r2SCAN meta-GGA gives one added water molecule (whole or as two hydroxyls) in amorphous Ga-Zn oxide (Ga:Zn = 5:1) (at a site beside a void where it rests at charge 0 as two hydroxyls, with O bonded to Ga at 1.93 Å, Ga at 2.10 Å, and O bonded to Ga at 1.90 Å, Ga at 1.97 Å, Fermi level at the conduction band minimum, against water vapour) (remark: a learned potential made the glass; not checked against measurements, and a related check on crystals missed; without dispersion; one site in one model) an energy of formation for charge state 0 of -0.16 eV. HSE06 hybrid DFT predicts that an O vacancy in the near-interface region of SiO2 on polar-face GaN (a-SiO2/GaN(0001) Ga-face, interface 1, 3.6 Å into the a-SiO2, site bonded to 2 Si) (remark: one site in one model; a nearby site is lower; a lower state of another sort isn't counted; not converged with the cell's size; this method missed its lab check) has a spacing of the (q/q−1) and (q+1/q) charge transition levels, U_eff = ε(q/q−1) − ε(q+1/q), at q = +1 of -0.44 eV. rev-vdW-DF2 predicts that TMCS adsorbed on a bare RuO2(110) surface (not dissociated, surface concentration 0.85E14 cm-2) (remark: the same calculation in r2SCAN+rVV10 missed its lab check; at best metastable, as a reacted form is lower in r2SCAN+rVV10) has an E_ads (negative for stable adsorption) of -1.30 eV. TASK on r²SCAN geometries gives Ge (Fd-3m) with In on 3.12% of the Ge sites (1.4×10²¹ cm⁻³) (periodic array of neutral dopants, at the undoped r2SCAN lattice, no spin-orbit coupling, conduction band edge taken at L) (remark: the same calculation in HSE06 missed its lab check) an energy upshift ΔE of the fundamental absorption edge of 0.827 eV, a hole optical effective mass of 0.299 m_e and an unscreened free-carrier plasma energy of 2.51 eV. r2SCAN meta-GGA predicts that a gold–hydrogen defect pair (Au_Si–H_i) in Si (defect charge +1, C1 point symmetry) has a H–Si bond length at the defect (64-site supercell, single k-point) of 1.650 Å and a total spin magnetic moment of 1 μ_B. ωB97M-V//ωB97X-D3(BJ) predicts that the gas-phase dissociative ionization e⁻ + nPrOH → CH3CH2CH2O⁺ (rearranged) + H + 2 e⁻ (parent molecule: 1-propanol) has a thermodynamic threshold energy at 0 K of 10.43 eV. r²SCAN-D4 on a saddle from the learned potential OrbMol-v2 predicts that the gas-phase reaction HfCl4 + SiH(OSiH3)3 → Hf(Si(OSiH3)3)Cl3 + HCl (second reactant: a molecular model of a hydride; surface modeled: silica) (remark: not checked against measurements; DFT didn't confirm this saddle) has a singlet transition-state energy without ZPE relative to the free reactants of 147.7 kJ/mol. r²SCAN+rVV10 predicts that the antipolar Pbca phase of ZrO2 with 12.5% of the cations replaced by Y, another 6.25% by Ti and 3.12% of the O atoms removed for charge compensation (no applied stress, one SQS realization with cell contents Zr26Y4Ti2O62) has an average AIM (Bader) charge of Y of 2.25 e, an average AIM (Bader) charge of Zr of 2.68 e, an average AIM (Bader) charge of Ti of 2.30 e and an average AIM (Bader) charge of O of -1.34 e. r2SCAN meta-GGA predicts that Cl migration by the vacancy mechanism in HfSiO4 (I41/amd) (path: the lowest for long-range travel, on O's site, paired with a vacancy of O, charge +3) (remark: not checked against measurements) has an E_m of 3.26 eV. ωB97M-V//ωB97X-D3(BJ) predicts that the gas-phase dissociative ionization e⁻ + ZnMe(dmp) → Zn(dmp)⁺ + CH3 + 2 e⁻ (dmp: 3-dimethylaminopropyl) (remark: not checked against measurements) has a thermodynamic threshold energy at 0 K of 8.86 eV. GGA-PBEsol predicts that cubic Cu4MgY (F-43m, no. 216) (remark: not checked against measurements) has a square of the Drude plasma energy, (ħω_p)² of 21.2 eV². HSE06-D3(BJ)//r²SCAN+rVV10 predicts that the etch step (*N)2(*NH)Si(SH) + HF(g) + H2O(g) → (*N)2(*NH)SiF + H2O(g) + H2S(g) (HF replacing SH, with H2O as the proton's relay) on (0001) surface of β-Si3N4 terminated by NH2 (6.0 nm⁻²) and NH (6.0 nm⁻²) (computational cell spanning 1.50 nm² in the surface plane) has a computed energy gap E_g of the thin slab with its surface states prior to the reaction of 4.36 eV, a HOMO level of the slab before the etch step (E_vac = 0) of -5.16 eV, a lowest unoccupied orbital energy of the initial slab on the absolute vacuum scale of -0.80 eV, a computed E_g of the thin slab at the TS, surface states included of 4.29 eV, a computed band gap E_g of the thin slab after reaction (surface states included, any gas-phase product removed) of 4.30 eV and a highest occupied energy level of the slab relative to vacuum after the reaction step and removal of any gaseous product of -5.04 eV. HSE06-D3(BJ)//r²SCAN+rVV10 with a ωB97M-V cluster correction gives the reaction Si3H8(g) → SiH(SiH3)2* + H* (dissociative adsorption) at two bonded surface atoms (bare Ge and bare Ge) on H-covered Ge(110) surface, apart from the reacting sites (cell cross-section 1.36 nm² parallel to the surface) (remark: not checked against measurements) an adsorption energy before reaction (negative if bound) of -0.68 eV and an energy of the product relative to the separated reactants of -1.99 eV. HISS gives an O vacancy near the interface of Hf0.5Zr0.5O2/SiO2 on the Si(001) substrate (3.7 Å into the amorphous Hf0.5Zr0.5O2 from interface 3, the second interface of SiO2 with Hf0.5Zr0.5O2, at a site bonded to 2 Hf + 1 Zr, Fermi level at the VBM of Si, against O2 molecules) (remark: one site in one model; not converged with the cell's size; not checked against measurements) a formation energy for a defect charge of +1 of 5.93 eV. scalar-relativistic r²SCAN predicts that the Be–Nb pair (neutral atoms, isolated) (lowest-lying state found, unrestricted orbitals) has a ⟨S**2⟩ at r = 1.4 Å of 0.94, a ⟨S**2⟩ at r = 1.5 Å of 0.97, a ⟨S**2⟩ at r = 1.6 Å of 4.02, a ⟨S**2⟩ at r = 1.8 Å of 9.04, a ⟨S**2⟩ at r = 2 Å of 9.05 and a ⟨S**2⟩ at r = 2.2 Å of 9.07. ωB97M-V//ωB97X-D3(BJ) predicts that the gas-phase formation of Co(SiH3)(CO)3 and SiH3CH2CHCH2 from Co(CH2CHCH2)(CO)3 and Si2H6 by silylation (remark: not checked against measurements; part of the path wasn't followed, so the barrier may be higher) has an enthalpy of the singlet transition state relative to the separated reactants at 298 K of 76.1 kJ/mol. GGA-PBEsol predicts that tetragonal CaSi2 (I41/amd, no. 141) (r2SCAN lattice parameters and atomic positions) has an a-axis ρ₀λ figure of merit in the constant-mean-free-path approximation of 18.3 ×10⁻¹⁶ Ω m², a ρλ along the c axis at constant λ of 30.3 ×10⁻¹⁶ Ω m² and a constant-mean-free-path ρλ (harmonic mean over the three principal axes) of 21.1 ×10⁻¹⁶ Ω m². ωB97M-V//ωB97X-D3(BJ) predicts that F⁻ formation from gas-phase MoOF2⁻ by neutral loss of MoOF (remark: not checked against measurements) has a 0 K dissociation energy of 3.97 eV. rev-vdW-DF2 predicts that NH2* on Al-terminated θ-CuAl2(001) has a shortest N–Al bond length between adsorbate and surface of 1.98 Å and an intra-adsorbate N–H bond length of 1.03 Å. r2SCAN meta-GGA gives wurtzite AlN with 4.17% Zn and 4.17% Sn on the cation sublattice (zero stress, one Al44Zn2Sn2N48 special quasirandom structure (SQS), single-domain) (remark: the same calculation in r2SCAN+rVV10 missed its lab check) a 33 component of the piezoelectric strain tensor d of 5.0 pm/V, a 31 component of the piezoelectric strain tensor d of -2.1 pm/V, a 15 component of the piezoelectric strain tensor d of -2.8 pm/V and a d33,f with in-plane substrate clamping, along c of 3.86 pm/V. HSE06 ΔSCF on r²SCAN geometries predicts that the boron interstitial (B_i) in monoclinic HfO2 (P21/c, no. 14) (charge -1, atom: Hf with 7 O at 2.12 to 2.27 Å and 1 B at 2.31 Å, 2.3 Å from the defect) (remark: such values missed their lab check, which had only other elements; the frozen core may make Hf's shifts 10 to 20% too large) has a ΔBE(Hf 4f) vs. defect-free bulk of -1.25 eV. r²SCAN-D4//ωB97X-D3(BJ) predicts that the gas-phase ion-pair formation e⁻ + HfMe(NMe2) → HfMe⁺ + NMe2⁻ + e⁻ (remark: not checked against measurements; the spin-orbit correction may lower a closed shell slightly too much) has a thermodynamic threshold energy at 0 K of 9.80 eV. scalar-relativistic PBE0 gives the Ta–Ir pair (neutral atoms, isolated) (vs. E_cm, classical scattering on the repulsive part of V(r), lowest state found) (remark: not checked against measurements) a σ_MT(E = 100 eV) of 5.05 Å², a σ_MT(E = 300 eV) of 3.50 Å², a σ_MT(E = 1000 eV) of 2.15 Å² and a σ_MT(E = 3000 eV) of 1.28 Å². r²SCAN+rVV10//rev-vdW-DF2 gives the sublimation Ta2Br10(s) → Ta2Br10(g) (molecular crystal, space group C2/m, 3 formula units per primitive cell) (remark: the same calculation in rev-vdW-DF2 missed its lab check on differences between like compounds) a static sublimation energy without vibrational contributions of 144.5 kJ/mol and a latent heat of sublimation at 298 K of 139.5 kJ/mol.